Calculated properties

Y₄ZrN₅ (I4/m) / r²SCAN / mean atomic volume: 14.0 A^3/atom
K2GeF6 (P-3m1), Sr on K's site, in the growth that favours it most / r2SCAN with HSE06 band edges / defect formation energy at mid-gap: -0.70 eV